Compound  Symmetry  Functional  Remark  Result
Cr2TiNb16VO14  P4/mmm  r2SCAN  the magnetic order is undecided  highest magnetic moment on any atom 2.83 μ_B; magnetization 0.00 T; absolute spin polarisation at the Fermi level 0.00 %; energy by which FM order is favored over the best competing order -4 meV per magnetic atom
CoGaSn<sub>2</sub>Sb<sub>3</sub>  #8  r2SCAN+rVV10  -  D<sub>calc</sub> 7.34 g/cm³; energy relative to competing phases 118 meV per atom; energy of cohesion 3.34 eV atom⁻¹; total DOS at the Fermi energy 0.45 per eV per atom
Pd3B  P6322  r2SCAN  -  total magnetic moment per atom 0.00 μB/atom
Sr<sub>2</sub>CdPb  #225  r2SCAN  -  enthalpy of formation -0.59 eV atom⁻¹
BeGe<sub>2</sub>P<sub>2</sub>  #4  r2SCAN+rVV10  -  enthalpy of formation -0.23 eV atom⁻¹
Cr<sub>5</sub>AlC<sub>4</sub>  #194  r2SCAN  the magnetic order is undecided  total magnetic moment per atom 0.20 μB/atom
Y<sub>2</sub>CrZrO<sub>6</sub>  #14  r2SCAN  -  enthalpy of formation -3.34 eV atom⁻¹
Fe<sub>3</sub>In<sub>2</sub>O<sub>6</sub>  #2  r2SCAN+U  -  enthalpy of formation -1.58 eV atom⁻¹